Crystal; Symmetry; System; Theory; Remark; Result
Ca4NPTe; No. 63; using the Ca4NAsTe cell parameters; DD-r2SCANH; -; calculated E_gap 1.90 eV
Al4CuNi3; No. 65; -; GGA-PBEsol; -; calculated E_gap 0.00 eV
ordered La2GaSi1.5Ge1.5; No. 5; -; SevenNet-0 (machine-learned potential); doubtful: it relaxed to a cell whose proportions differ from the given one's by over 8%; K0 69 GPa
AlBiIn2P2; No. 164; -; LDA; -; calculated E_gap 0.00 eV
AlGaSeTe3Zn; No. 1; using the ZnInAlSeTe3 cell parameters; SevenNet-l3i5 (machine-learned potential); without LO-TO splitting; maximum zone-center phonon frequency (no LO-TO splitting) 309 1/cm
O3RaTi; No. 221; -; r²SCAN; -; calculated E_gap 2.05 eV
Ti2ZrVGe2; P-4m2; -; PET-OMat-S (machine-learned potential); without LO-TO splitting; maximum zone-center phonon frequency (no LO-TO splitting) 318 1/cm
Hf2O8PbSi; No. 35; -; r²SCAN; -; ΔHf -2.72 eV/atom
Heusler GaNbRu2; -; -; r2SCAN-L; -; average volume per atom 14.8 Å³ per atom
Ta2Ti3W; No. 38; -; GGA-PBEsol; -; "lowest zone-center optical phonon frequency (negative if imaginary) 76.41 1/cm; electron-phonon coupling constant λ 1.048; electron MFP at 300 K 1.841 nm"
ordered Ga0.75Al0.25P; No. 160; -; PBE0; -; calculated minimum direct band gap 3.307 eV
Ga3GdO6; No. 12; -; HSE06; -; electron band mass 0.33 m0
YSeF; P4/nmm; -; LDA; -; ΔHf -3.07 eV/atom
Ti6Al3CN2; Cm; -; optB86b-vdW; -; electronic DOS in a window of about ±0.4 eV centered on the Fermi energy 0.472 states/eV per atom
BiBrCa2; No. 166; uniaxial strain ε = -1% along [0001]; HSE06; -; mean ε_trans 0.217 %
SrH2GeO2BrCl; Cm; -; HSE06; -; calculated minimum direct band gap 3.944 eV
Hf3SSe4Te; P3m1; -1% uniaxial strain along [11-20]; vdW-DF2; -; calculated E_gap 0.00 eV
ZrRhPtIn; I-4m2; -; vdW-DF-cx; -; calculated E_gap 0.00 eV
Sr2SnO2SeS; Cm; +0.5% biaxial strain in the (100) plane; GGA-PBEsol; without LO-TO splitting; maximum zone-center phonon frequency (no LO-TO splitting) 575 1/cm
GeSiSnSr2; No. 6; -; HSE06; -; calculated E_gap 0.00 eV
ordered Cd0.4Hg0.4Zn0.2Se; No. 8; under biaxial strain of +1.5% in the (001) plane; LC-ωPBE; -; average volume per atom 26.8 Å³ per atom
ordered Al1.5Ga0.5S3; No. 1; -; r2SCAN+D3(BJ)-ATM; doubtful: it includes the strain energy of another functional's geometry; ΔHf -1.20 eV/atom
Cl2PtTe; No. 11; -; SCAN+rVV10; -; hole conductivity effective mass (directional harmonic mean) 0.993 m0
ordered Pb2CdS1.5Se1.5; No. 12; -; r²SCAN; -; ΔHf -0.66 eV/atom
CaCu2O3; Pmmn; -; optB88-vdW; -; electronic DOS in a window of about ±0.4 eV centered on the Fermi energy 0.304 states/eV per atom
NbSiV; No. 129; -; PBEsol+SOC; -; electronic DOS in a window of about ±0.2 eV centered on the Fermi energy 0.539 states/eV per atom
Ca2LiO2Br; R-3m; -; r²SCAN; -; static relative permittivity 7.6
BaAg2Al3; P6/mmm; -; r²SCAN; -; "mass density 5.591 g cm⁻³; nearest-neighbor distance averaged over all atoms 2.875 Å; a-axis lattice constant 5.784 Å; cell parameter along the c axis 4.450 Å; mean Al-site bond distance (CN = 8) 2.837 Å"
Ca2PPt; No. 38; -; LDA (VWN); -; calculated E_gap 0.00 eV
BeGe2MgP4; No. 82; under biaxial strain of -1% in the (110) plane; GGA-PBEsol; -; average volume per atom 19.3 Å³ per atom
Sn3Pb; Pm-3m; -; LAK; -; ΔHf 0.32 eV/atom
O4PtSi; No. 109; -; r2SCAN+rVV10; -; ΔHf -1.75 eV/atom